First-principles data

alpha-quartz germanium(IV) oxide, Ge-site vacancy complexed with an O-site vacancy, charge +1, spin 1/2, about C1 symmetry, nucleus: Ge with 4 O at 1.74 to 1.75 Å, 4.42 Å from the atom with the most spin by PBEsol on HSE06 geometries -> nuclear quadrupole coupling constant C_Q of ⁷³Ge 5.86 MHz, Voronoi spin population of the atom 0.000 electrons
Al8SbAs7 [F-43m], interstitial Ni, an ordered alloy by G0W0@r²SCAN + r²SCAN relaxation energies (remark: a lower state may be missing; less sure for a partly filled d or f shell; not converged with the cell's size; not checked against measurements) -> (+/0) level relative to the valence band maximum 0.60 eV
gas-phase dissociative ionization e⁻ + AlMe2(StBu) → AlMe2 + StBu⁺ (rearranged) + 2 e⁻ by CCSD(T)//ωB97X-D3(BJ) (remark: not checked against measurements) -> 0 K thermochemical limit for the reaction 10.48 eV
saddle point for the gas-phase SiH2ClCH3 + SiH4 → SiH3Cl + SiH3CH3 ligand-exchange reaction, singlet pathway by ωB97X-D3(BJ) -> distance between the Si and C atoms of the bond being made 2.06 angstrom, Mayer bond order of the incipient Si···C bond 0.63
La/V co-doped tetragonal ZrO2 (P42/nmc) with 9.38% La and 9.38% V on the cation sites, cell and ions relaxed to zero stress, single Zr26La3V3O64 SQS cell by r²SCAN+rVV10 (remark: the tetragonal cell is distorted, and is tetragonal only on average) -> mean Bader charge on La atoms 2.16 e, mean Bader charge on Zr atoms 2.69 e, mean Bader charge on V atoms 2.32 e, mean Bader charge on O atoms -1.30 e
bare m-HfO2(001) with adsorbed F2, coverage 0.95 per nm², reacted: split into 2 × F (on Hf), 1 F-F bond opened by HSE06-D3//r²SCAN+rVV10 (remark: not checked against measurements; the surface is metastable, as it has a lower form) -> reaction energy for chemisorption from the gas, with reaction at the surface (negative = exothermic) -6.57 eV
amorphous oxide of In and Zn in the atomic ratio 1:5, O atom (bonded to 4 Zn; 2.93 Å from the defect) at an O vacancy holding two H (charge 0; as two H on metals; the missing O was bonded to 4 Zn; nearest metals Zn at 1.9 Å, Zn at 1.9 Å, Zn at 2.3 Å, Zn at 2.4 Å and Zn at 3.1 Å) by HSE06 on r²SCAN geometries (remark: such values missed their lab check; a learned potential made the glass) -> oxygen-17 quadrupolar coupling C_Q 2.08 MHz
tetragonal AlGaSb2 [P-4m2, #115], Fe substituting for Ga, ordered alloy by hybrid DFT (HSE06) (remark: this method missed its lab check) -> highest stable charge state 0.00 e, lowest stable defect charge state -1 e
Al vacancy near the SiO2/polar-Al0.25Ga0.75N interfaces, in Al0.25Ga0.75N, 3.9 Å from interface 2 (Al0.25Ga0.75N (000-1), N face, against SiO2), 4 N neighbours by TASK (remark: one site in one model; shallow levels aren't counted; the defect moves or rebonds away from this site) -> equilibrium trap charge state with the Fermi level at E_v of Al0.25Ga0.75N 3 e, equilibrium charge state with E_F at the conduction band edge of Al0.25Ga0.75N -3 e
Mg/Hf co-substituted AlN in the layered hexagonal phase, kept flat, with cation-site fractions of 16.7% and 16.7%, respectively, -3% biaxial strain relative to the wurtzite phase's (0001) plane, one Al32Mg8Hf8N48 SQS cell by DFT (LDA) (remark: the same calculation in HSE06 missed its lab check) -> calculated energy band gap (counting any defect levels) 1.17 eV
clean Si(100)-p(2×2) with buckled dimers, band of the bend of CH bonded to two C and Hf (the 2nd highest in wavenumber of 6 such; one mode per cell) at the reacting site after the step HfCp(NMe2)3 → Hf(C5H5)(NMe2)2* + NMe2*, cell area 1.2 nm² by rev-vdW-DF2 (remark: the product may have lower forms) -> harmonic frequency 1248 cm⁻¹
the reaction C6H6* → cyclo[CCHCHCHCHCH]* + H* on Si-terminated tetragonal WSi2(112) precovered with 14.5 Si per nm², 1.24 nm² cell by harmonic transition-state theory on rev-vdW-DF2 (remark: this method missed its lab check on clean surfaces' barriers; the search may have missed a lower arrangement of the layer) -> log10 of the probability of reaction per surface impingement from the gas at 300 °C -3.9
SiO2(101) (α-cristobalite, 4.9 single silanols/nm²), band of the skeletal bend at CH bonded to two C and O (mixed with the skeletal bend at Al bonded to C and three O; rock of CH3 bonded to C; one mode per cell) at the reacting site after the step O-SiMe3* + AlMe2(OiPr) → O-AlMe(OiPr)* + SiMe4 (earlier: SiMe3(NMe2) binds at O-H and loses NMe2 as HNMe2), cell area 1.6 nm² by r²SCAN+rVV10 (remark: not checked against measurements; the product may have lower forms) -> infrared intensity per cell for polarization perpendicular to the surface 7.4 km/mol
amorphous Ta2O5 with 4.7 OH per nm², reaction O-Hf(NMe2)3* + H2O → O-Hf(NMe2)2(OH)* + HNMe2 (co-reactant's ligand exchange; following O-H* + Hf(NMe2)4 → O-Hf(NMe2)3* + HNMe2; the grafted Hf is bonded to one O and one OH of the surface), 1.27 nm² cell by r²SCAN+rVV10 (remark: not checked against measurements; one patch of a glass that a learned potential made; other bonds change too; the starting surface has a lower form) -> energy change on going from the separated reactants to the separated products -1.31 eV, ΔE_rxn from the separated reactants to the adsorbed products, prior to desorption -1.80 eV, desorption energy of the gas-phase product 0.49 eV
CH3OH(a) → CH3O(a) + H(a) on Ru(0001) precovered with 1.3 1,5-COD/nm², 1.59 nm² cell, cod: 1,5-cyclooctadiene by rev-vdW-DF2 -> d_TS(O-H), breaking bond 1.42 angstrom, ν_imag of the transition state (magnitude, slab frozen) 994 cm⁻¹, net adsorbate charge at the transition state from Bader analysis -0.40 e, zero-point energy correction to the forward activation energy -0.23 eV
the gas-phase protolysis Ti(CH3O)3Cl + CH3OH → Ti(CH3O)4 + HCl by transition-state theory with Eckart tunneling on PW6B95-D3(BJ)//ωB97X-D3(BJ) (remark: the same calculation in ωB97M-V missed its lab check on rates) -> log10 of the high-pressure-limit rate constant (cm³ molecule⁻¹ s⁻¹) at 100 °C -16.6, log10 of the high-pressure-limit rate constant (cm³ molecule⁻¹ s⁻¹) at 200 °C -16.1, log10 of the high-pressure-limit rate constant (cm³ molecule⁻¹ s⁻¹) at 300 °C -15.7, log10 of the high-pressure-limit rate constant (cm³ molecule⁻¹ s⁻¹) at 400 °C -15.5
reaction SiH2I2(g) + Si2Cl6(g) → SiH2ISiCl3(g) + SiCl3I(g) by transition-state theory with Eckart tunneling on r²SCAN-D4//ωB97X-D3(BJ) (remark: not checked against measurements; a lower saddle may exist) -> log10 of the high-pressure-limit rate constant (cm³ molecule⁻¹ s⁻¹) at 100 °C -56.5, log10 of the high-pressure-limit rate constant (cm³ molecule⁻¹ s⁻¹) at 200 °C -47.8, log10 of the high-pressure-limit rate constant (cm³ molecule⁻¹ s⁻¹) at 300 °C -42.1, log10 of the high-pressure-limit rate constant (cm³ molecule⁻¹ s⁻¹) at 400 °C -38.1
amorphous oxide of In and Zn in the atomic ratio 2:1, Zn atom (bonded to 4 O at 1.91 to 2.06 Å) (the lower in coupling of 2 such), quenched sample no. 5, free of defects by HSE06 on r²SCAN geometries (remark: such values missed their lab check; a learned potential made the glass) -> ⁶⁷Zn C_Q -23.6 MHz
gallium mononitride, Li substituting for Ga complexed with Sc substituting for Ga, total magnetic moment 2 μB for q = 0 and 1 μB for q = -1 by HISS (remark: the spin is unsure; from an extrapolated curve; such barriers missed their lab check, and real ones can be far lower) -> E_b,n (classical, CC diagram, q = 0 before capture) 1.24 eV, classical thermal barrier for hole capture from the 1D configuration-coordinate model, starting charge state -1 0.03 eV
gaseous NiF(dmap), name: (1-dimethylamino-2-propoxo)fluoronickel by binary-encounter-Bethe (BEB) theory on G0W0 levels//ωB97X-D3(BJ) (remark: not checked against measurements) -> maximum total EI cross section 21.7 Å², electron energy at the ionization cross section maximum 92 eV
clean AlN(10-10) surface, reaction C3H8(g) → CH(CH3)2* + H* (dissociative adsorption; CH(CH3)2 goes to the Al atom and H to the N atom) at two bonded surface atoms (bare Al and bare N), 1.23 nm² surface cell by HSE06-D3(BJ)//r²SCAN+rVV10 (remark: r2SCAN+rVV10 missed its lab check on barriers) -> barrier height referenced to the adsorbed state 0.85 eV, transition state energy with respect to the isolated reactants 0.15 eV, reverse activation energy 1.91 eV, ΔE‡_overall, largest rise from any state to a subsequent one 0.85 eV
near-interface V_In at the cation-terminated In0.5Ga0.5As(001)/Al2O3 interface, 9.3 Å into the In0.5Ga0.5As from interface 2, the lower cation-terminated (001) face of In0.5Ga0.5As against Al2O3, at a site bonded to 4 As, Fermi level at the VBM of In0.5Ga0.5As, against tetragonal In by DFT (r2SCAN) (remark: one site in one model; the defect moves or rebonds away from this site; not converged with the cell's size; not checked against measurements) -> formation energy of the defect with charge q = 0 3.62 eV
H/Si0.5Ge0.5(100)-(2×1) at a coverage of one H on each dimer atom, etch step (*GeH)(*Si)2SiH + F2(g) → (*GeH)(*Si)SiHF + *SiF (F2 breaking the Si-Si back bond), Si site with initial bond lengths Si–H 1.49 Å, Si–Si 2.35 and 2.36 Å, Si–Ge 2.46 Å, cleavage of the 2.36 Å bond, 1.22 nm² surface cell by HSE06-D3(BJ)//r²SCAN+rVV10 (remark: not checked against measurements; one random arrangement of the alloy) -> reaction energy ΔE_r (product relative to isolated reactants) -6.82 eV
gaseous La(NH2)(NMe2)2⁺, doublet, cation of: amidobis(dimethylamido)lanthanum by ωB97X-D3(BJ) -> length of the shortest bond between central La and ligand N 2.211 angstrom, longest La–N distance from the central atom to a ligand 2.586 angstrom, smallest N–La–N valence angle 92 degrees, largest N–La–N bond angle 111 degrees
TaN [P-6m2], free-standing 0.72 nm thick (0001) film, 5 atomic layers, both faces Ta-terminated, with 6.7 H atoms/nm² adsorbed in an ordered layer on the top face by PBEsol on rescaled r²SCAN geometries (remark: not checked against measurements) -> [E(slab + n H) − E(slab) − (n/2) E(H2)]/n without ZPE -1.46 eV
the gas-phase ion-pair formation e⁻ + NbCl4(OSiMe3) → NbCl3(OSiMe3)⁺ + Cl⁻ + e⁻ by PBE0-D3(BJ)//ωB97X-D3(BJ) (remark: not checked against measurements) -> 0 K thermochemical limit for the reaction 6.42 eV
single aluminum adatom at an A-type step, with its square microfacet, on Os(0001) by transition-state theory on PBEsol with r²SCAN+rVV10's prefactor (remark: the same calculation in r2SCAN+rVV10 missed its lab check on barriers) -> per-path rate constant for adatom hopping on the terrace at 25 °C 2.4e+09 s⁻¹, per-path rate constant for adatom hopping on the terrace at 100 °C 1.1e+10 s⁻¹, per-path rate constant for adatom hopping on the terrace at 250 °C 5.8e+10 s⁻¹, per-path rate constant for adatom hopping on the terrace at 400 °C 1.5e+11 s⁻¹
bare Cu2O(111), Cl atom (in Cl2HSi; bonded to Si) of reacted SiHCl3 (split into Cl2HSi (on Cu and O) and Cl (on Cu)), coverage 0.81 per nm² by r²SCAN on r²SCAN+rVV10 geometries (remark: another termination may be more stable; the surface is metastable, as it has a lower form; includes a rearrangement of the slab; other products may be lower; less sure, as electrons probably drifted into a level that the hole pulls down) -> q_Bader(Cl) with the core hole (hole charge included) 0.03 e, increase in the adsorbate's Bader electron population with the core hole (an overestimate of the charge transfer) 0.24
amorphous oxide of Ga and Zn in the atomic ratio 5:1, O atom (of a hydroxyl; neighbours Ga at 1.88 Å (which has 4 O), Ga at 1.91 Å (5 O); H at 0.997 Å; 1.0 Å from the defect) at interstitial H (charge +1; as a hydroxyl; nearest metals Ga at 2.5 Å, Ga at 2.6 Å, Ga at 2.6 Å, Ga at 2.7 Å and Ga at 3.3 Å), smeared by 1 eV, energy axis anchored to the peak position measured for ZnO by r²SCAN with half a core hole (remark: not checked against measurements; a learned potential made the glass; includes a lasting rearrangement of the glass) -> absolute height of the 1st of 3 peaks in the oxygen K-edge absorption spectrum 0.73 Mb, maximum cross-section σ_max of O K-edge absorption peak 2 of 3 0.88 Mb, O K-edge XANES intensity at the top of peak 3 of 3 (as a cross section) 1.25 Mb
cubic AlOs [Pm-3m, #221], vacancy-assisted Ca migration, substituting for Al, as a complex with a vacant Al site by RPBE on r²SCAN geometries (remark: not checked against measurements; in the lowest pair an atom of Os has filled the Al vacancy and left its own site empty) -> solute–vacancy binding energy (positive = attractive) 0.78 eV
clean GaAs(111)B-2×2, reaction SiH4(g) → SiH3* + H* (dissociative adsorption) at two atoms of one trimer (bare As and bare As), 1.66 nm² cell by transition-state theory on RPBE//r²SCAN+rVV10 (remark: r2SCAN+rVV10 missed its lab check on barriers; a lower path may exist) -> log10(rate/s⁻¹) per free site from the gas at 1 Torr, 400 °C -11.4, log10(rate/s⁻¹) per free site from the gas at 1 Torr, 550 °C -8.7, log10(rate/s⁻¹) per free site from the gas at 1 Torr, 700 °C -6.8
dissociation of gaseous Co(CF3)(CO)4 into Co(CO)4 and CF3 by B2GP-PLYP-D3(BJ)//ωB97X-D3(BJ) (remark: not checked against measurements; the double hybrid and the other functionals disagree; spin-contaminated) -> BDE at 0 K 3.01 eV